Calculated properties

Compound; Symmetry; Case; Theory; Remark; Result
p(2×2)-O/Ir(111) (0.25 ML, fcc hollow); -; "Cl atom (bonded to Ir of the surface; one of 3 alike) of reacted SnCl4 (split into ClSn (on Ir) and 3 × Cl (on Ir)), surface coverage 0.98 nm⁻²"; RPBE ΔSCF on r2SCAN+rVV10 geometries; "its lab check passed, but had no case like this; other products may be lower"; core-level Cl 2p3/2 binding energy (from the Fermi level, calibrated to one measured line) 197.41 eV
second transition state in the aqueous cleavage of the Si-O bond of Si(CH3)2(OH)-OSi(OH)3 (a cluster model of a low-k organosilicate) by HF2⁻ with NH4⁺; -; "3 further explicit waters, etchant at 1 mol/L, its parts already together, associative path; at this point: Si-O breaks and H transfer"; ωB97M-V/SMD//B3LYP-D4; -; "Si-O Wiberg bond order (bond to the leaving group) 0.32; intrinsic atomic orbital charge on the central Si 1.72 e; intrinsic atomic orbital charge on the leaving O -0.96 e"
fluorinated monoclinic HfO2(-111) with a surface F density of 18.3 × 10¹⁴ cm⁻²; -; "F atom (in F3S, which has no bond to the surface; bonded to S; one of 3 alike) of reacted SF4 (split into F3S (with no bond to the surface) and F (on Hf)), surface coverage 0.76 nm⁻²"; r2SCAN ΔSCF on r2SCAN+rVV10 geometries; "not checked against measurements; the surface is metastable, as it has a lower form; other products may be lower"; "core-level F 1s binding-energy shift (relative to F bonded to S in gaseous SF4, a mean over 4 such atoms) 1.98 eV; initial-state part of the F 1s shift (relative to F bonded to S in gaseous SF4, a mean over 4 such atoms) 3.11 eV; final-state (screening) part of the F 1s shift (relative to F bonded to S in gaseous SF4, a mean over 4 such atoms) -1.13 eV"
Ge diffusion along the symmetric tilt grain boundary of hcp Ru with boundary plane (11-22) and tilt axis [1-100]; -; -; RPBE; the same calculation in r2SCAN missed its lab check; segregation energy from its most stable site in bulk Ru (negative if bound) -0.34 eV
the aqueous cleavage of the In-As bond of In(OH)2(H2O)-AsH2 (a cluster model of InAs) by OH⁻; -; 2 further explicit waters, etchant at 1 mol/L, hydrolysis; PBE0-D3(BJ)/SMD//B3LYP-D4; "this method missed its lab check; no saddle was found, so a constrained structure stands in for it; includes the metal's uptake of water; the metal may hold too few waters"; Gibbs energy of the first transition state relative to the separated reactants (In-O forms and In-As breaks, 25 °C) 61.6 kJ/mol
gas-phase protolysis NbCp(CO)4 + HI → NbI(CO)4 + CpH; -; -; ωB97X-D3(BJ); -; "Nb-C distance (reacting bond in the first reactant) 2.38 Å; Nb-C Mayer bond order (reacting bond in the first reactant) 1.92; Hirshfeld charge on the Nb in the first reactant 0.33 e; H-I distance (reacting bond in the second reactant) 1.61 Å; H-I Mayer bond order (reacting bond in the second reactant) 0.99"
Co(CO)3(NO) at the mono-H-terminated Si(111) surface, one H per topmost Si; -; molecular adsorbate, areal density 0.87 nm⁻²; HSE06-D3//r2SCAN+rVV10; not checked against measurements; adsorption energy (negative if bound) -0.38 eV
near-interface oxygen interstitial in SiO2/4H-SiC(1-100); -; 0.0 Å into the 4H-SiC from interface 2, bonded to 1 C + 1 Si at charge +1, bonded to 2 Si at charge -2, Fermi level at the VBM of 4H-SiC, against O2 molecules; HSE06 hybrid DFT; "one site in one model; not checked against measurements"; "formation energy (charge +1) -0.49 eV; formation energy (charge 0) -0.60 eV"
amorphous oxide with a metal composition of In:Ga:Zn = 3:2:1; -; In atom (bonded to 6 O at 2.08 to 2.35 Å), melt-quench model no. 3, without defects; r2SCAN with semicore states; "such values missed their lab check, which had only other elements; a learned potential made the glass"; quadrupole coupling C_Q of ¹¹⁵In -251 MHz
gas-phase ion-pair formation e⁻ + TeCl(NHtBu) → TeCl⁻ + NHtBu⁺ (rearranged) + e⁻; -; -; PBE0-D3(BJ)//ωB97X-D3(BJ); not checked against measurements; thermochemical threshold energy at 0 K 4.90 eV
cyclo[CCCH2CHCCHCH2CH](ads) + O(ads) → cyclo[CCCHCH2CHCCHCH](ads) + OH(ads) on Pt(111); -; -; harmonic transition-state theory on optB88-vdW//rev-vdW-DF2; the same calculation in rev-vdW-DF2 missed its lab check on barriers; "log10 of the forward rate constant in s⁻¹ (200 °C, per site at unit coverages) -1.6; log10 of the forward rate constant in s⁻¹ (300 °C, per site at unit coverages) 1.1; log10 of the forward rate constant in s⁻¹ (400 °C, per site at unit coverages) 2.9; log10 of the backward rate constant in s⁻¹ (300 °C, per site at unit coverages) 1.8"
SiO2(101) (α-cristobalite, 4.9 single silanols/nm²); -; "band of the O-H stretch of hydrogen-bonded OH bonded to Si (one mode per cell) at the reacting site before the step O-Ru(EtCp)* + N2H4 → O-Ru(NHNH2)* + EtCpH (earlier: Ru(EtCp)(dmpd) binds at O-H and loses dmpd as Hdmpd; dmpd = 2,4-dimethylpentadienyl), simulation cell of 1.6 nm²"; r2SCAN+rVV10; "such values missed their lab check in r2SCAN+rVV10; rough for a hydrogen-bonded group"; anharmonic wavenumber (Morse estimate) 3295 cm-1
hydroxylated alpha-Al2O3 (0001) surface with 15.3 bridging OH groups per square nanometre; -; "reaction O-AlMe2* + O3 → O-AlMe(CH2-OOOH)* (oxidant's insertion; following O-H* + AlMe3 → O-AlMe2* + CH4; the grafted Al is bonded to one O and one OH of the surface), surface supercell of 1.37 nm²"; RPBE//r2SCAN+rVV10; "not checked against measurements; a higher saddle may lie on the way; an electron probably moves on adsorption; its electronic state is in doubt; one determinant describes ozone poorly; the surface has already gained unpaired spins"; activation barrier (largest rise from a minimum to a saddle) 0.86 eV
diamond-cubic Ge; -; point defect Co(i), at the measured lattice, charge +1, spin 1, about Td symmetry, nucleus: Ge with 4 Ge at 2.45 to 2.49 Å and 1 Co at 2.85 Å, 2.85 Å from the atom with the most spin, mean of 6 alike; HSE06 hybrid DFT; the isotropic part lacks core polarization; "principal ⁷³Ge hyperfine value (smallest in size) -4.70 MHz; principal ⁷³Ge hyperfine value (middle in size) -4.94 MHz; principal ⁷³Ge hyperfine value (largest in size) -5.11 MHz"
amorphous oxide with a metal composition of In:Ga:Zn = 2:1:2; -; O atom (bonded to 2 In and 1 Ga at 1.83 to 2.15 Å) (the lower in coupling of 2 such), melt-quench model no. 7, without defects; r2SCAN with semicore states; "such values missed their lab check; a learned potential made the glass"; quadrupole coupling C_Q of ¹⁷O 4.26 MHz
gaseous W(CO)4(thf); -; name: tetracarbonyl(tetrahydrofuran)tungsten; G0W0@ωB97X-D3(BJ)//ωB97X-D3(BJ); not checked against measurements; "binding energy of occupied level 7 (counted from the highest, with levels of like energy grouped) 13.6 eV; binding energy of occupied level 8 (counted from the highest, with levels of like energy grouped) 13.9 eV; binding energy of occupied level 9 (counted from the highest, with levels of like energy grouped) 14.0 eV; binding energy of occupied level 10 (counted from the highest, with levels of like energy grouped) 14.2 eV; binding energy of occupied level 11 (counted from the highest, with levels of like energy grouped) 14.8 eV; binding energy of occupied level 12 (counted from the highest, with levels of like energy grouped) 15.0 eV"
the transition state of the gas-phase protolysis TaBr5 + CH3CH(CH3)OH → Ta(CH3CH(CH3)O)Br4 + HBr; -; singlet path; ωB97X-D3(BJ); -; "H-Br distance (forming bond) 1.55 Å; H-Br Mayer bond order (forming bond) 0.70"
the reactant complex of the gas-phase protolysis RhF6 + CH3C(O)OH → Rh(CH3C(O)O)F5 + HF; -; quartet; PBE0-D3(BJ)//ωB97X-D3(BJ); not checked against measurements; enthalpy at 298 K relative to the separated reactants -99.1 kJ/mol
cubic AuAl2; Fm-3m, No. 225; point defect Y(Al); PBEsol on r2SCAN geometries; "not checked against measurements; may not be converged with the cell's size"; solution energy (against bulk Y and bulk Al) 0.50 eV
AlSb; F-43m; in tension along [110], other stresses relaxed; DFT (PBEsol); -; "true tensile stress (at 1% tensile strain) 0.75 GPa; true tensile stress (at 2.5% tensile strain) 1.83 GPa; true tensile stress (at 5% tensile strain) 3.46 GPa; true tensile stress (at 7.5% tensile strain) 4.91 GPa; true tensile stress (at 10% tensile strain) 6.16 GPa; true tensile stress (at 12.5% tensile strain) 7.23 GPa"
amorphous In-Ga-Zn oxide (In:Ga:Zn = 5:1:6); -; "In atom (bonded to 4 O and 1 H; to 5 O without the defect; 1.83 Å from the defect) at an O vacancy holding one H (charge -1; as H on metal; the missing O was bonded to 2 In and 2 Zn; nearest metals Zn at 1.8 Å, In at 1.9 Å, In at 1.9 Å, Zn at 2.5 Å and Zn at 3.1 Å)"; HSE06 on r2SCAN geometries; "such values missed their lab check, which had only other elements; a learned potential made the glass; the structure isn't a minimum in HSE06; metals trap two of the electrons, and in HSE06 such forms are almost never as stable as charge +1"; quadrupole coupling C_Q of ¹¹⁵In -263 MHz
the aqueous cleavage of the Si-Si bond of SiF3-SiH3 (a cluster model of silicon) by NH2O⁻; -; 3 further explicit waters, etchant at 1 mol/L, associative path; LC-ωPBE-D3(BJ)/SMD//B3LYP-D4; "this method missed its lab check; no saddle was found, so a constrained structure stands in for it"; Gibbs energy of the first transition state relative to the separated reactants (Si-N forms, 25 °C) 40.5 kJ/mol
a-Ga-Zn-O (cation ratio Ga:Zn = 2:1); -; "O atom (bonded to 3 Ga; 3.86 Å from the defect) at interstitial H (charge -1; as a hydroxyl; nearest metals Ga at 2.4 Å, Zn at 2.5 Å, Zn at 2.7 Å, Ga at 3.2 Å and Ga at 3.2 Å)"; HSE06 on r2SCAN geometries; "such values missed their lab check; a learned potential made the glass; metals trap two of the electrons"; quadrupole coupling C_Q of ¹⁷O 6.89 MHz
gaseous Mo(PH3); -; name: (phosphine)molybdenum; binary-encounter-Bethe (BEB) theory on G0W0 levels//ωB97X-D3(BJ); "not checked against measurements; a species has a lower, rearranged form"; "peak total electron-impact ionization cross section 13.3 Å²; electron energy at the peak of the ionization cross section 54 eV"
an adlayer of CH3C on Al/Cu-terminated θ-CuAl2(101); -; 1.41 nm² cell; r2SCAN+rVV10//rev-vdW-DF2; "not checked against measurements; the surface itself rearranges; at best metastable in rev-vdW-DF2"; mean formation energy per adsorbate (7.1 per nm², against CH4(g) and H2(g)) 2.58 eV
amorphous oxide with a metal composition of In:Ga:Zn = 4:2:3; -; "In atom (bonded to 5 O; to 6 O without the defect; 2.57 Å from the defect) at an O vacancy holding one H (charge -1; as H on metal; the missing O was bonded to 1 In, 1 Ga and 1 Zn; nearest metals Ga at 1.8 Å, Zn at 2.5 Å, In at 2.6 Å, Zn at 3.0 Å and In at 3.5 Å)"; r2SCAN meta-GGA; "not checked against measurements; a learned potential made the glass; it may ionize in a larger cell; metals trap two of the electrons, and in HSE06 such forms are almost never as stable as charge +1; without the cell's charged background, about 0.2 eV higher per unit of positive charge; with the core hole its sign may differ"; "initial-state In 1s binding-energy shift (relative to its element's mean in the defect-free film) 0.48 eV; initial-state In 1s binding-energy shift (relative to the same atom without the defect) 0.25 eV"
cubic C; Fd-3m, No. 227; N(C)–B(C) complex, charge -1, spin 1/2, about Cs symmetry, nucleus: B with 1 N at 1.52 Å and 3 C at 1.57 to 1.59 Å, part of the defect, 2.73 Å from the atom with the most spin; HSE06 hybrid DFT; in a test radical the isotropic part was over 25% off the all-electron value; "isotropic ¹¹B hyperfine coupling a -2.78 MHz; axial ¹¹B hyperfine coupling b (A∥ = a + 2b) 1.41 MHz"
Fe on Si's site near the interface of pseudomorphic Si0.75Ge0.25 on Si(001); -; 2.1 Å into the Si0.75Ge0.25 from interface 1, at a site bonded to 4 Si; HISS; "one site in one model; shallow levels aren't counted"; "stable charge with the Fermi level at the VBM of Si0.75Ge0.25 0.00 e; stable charge with the Fermi level at the CBM of Si0.75Ge0.25 -2 e"
amorphous Si2N2O with 1.7 NH2, 3.4 OH and 3.4 NH per nm²; -; "O atom (bonded to C, and to Si of the surface; accepting an H bond from O) of intact adsorbed acetone, coverage 0.85 per nm²"; r2SCAN+rVV10; "one small patch, and a learned potential made the glass; the surface is metastable, as it has a lower form"; "bond length O-C 1.43 Å; bond length O-Si (to the surface) 1.70 Å; hydrogen-bond length from H to its acceptor (accepted from O) 1.89 Å; height above the adsorbate-free surface's top heavy atom -0.4 Å"
H out-diffusion at the Mo/Si-terminated (110) face of tetragonal MoSi2; -; absorbed H (up to 2.15 Å deep) to adsorbed, each in its lowest-energy site, 1.9 atoms/nm²; RPBE on rescaled rev-vdW-DF2 geometries; not checked against measurements; overall barrier (without zero-point energy) 0.18 eV
4H-SiC; P63mc; Cl on C's site next to vanadium (V, which isn't a vacancy) on Si's site, 4H polytype, charge +1, spin 3/2, on the quasi-cubic site of C and the quasi-cubic site of Si, about Cs symmetry, nucleus: V with 4 C at 1.98 to 2.43 Å and 1 Cl at 2.35 Å, part of the defect and with the most spin; PBEsol on HSE06 geometries; "transition-metal guests' couplings missed their lab check; the orbital term is left out, and may be large"; "isotropic ⁵¹V hyperfine coupling a -63.0 MHz; axial ⁵¹V hyperfine coupling b (A∥ = a + 2b) 23.6 MHz"
removal of a neutral CF3 fragment from Co(CF3)(CO)3⁺ in vacuum to leave Co(CO)3⁺; -; -; ωB97M-V//ωB97X-D3(BJ); not checked against measurements; dissociation energy at 0 K 1.31 eV